First-principles data

- LuInO3 [P21/m]: DFT (PBEsol) static dielectric constant 10
- BeZn₄S₅ [I-4m2], +2.4% biaxial strain in the (001) plane, other dimensions held: r2SCAN meta-GGA static dielectric constant 9
- MgIn₂Se₂Te₂ [P1]: r2SCAN meta-GGA static dielectric constant 10
- Rb₃YI₆ [R-3]: DFT (PBEsol) static dielectric constant 6
- BaSrMgAs₂ [Cmc2₁], at 1 GPa: r2SCAN meta-GGA static dielectric constant 15
- ordered SnSe₀.₅S₁.₅ [R-3m], +2.4% biaxial strain in the (0001) plane, other dimensions held: r2SCAN meta-GGA (remark: doubtful) static dielectric constant 14
- Rb2Ca2SbBi [P4mm], -3% uniaxial strain along [100]: DFT (PBEsol) (remark: doubtful) static dielectric constant 12
- FrCs₂K₃Br₆ [C2/m]: DFT (PBEsol) static dielectric constant 6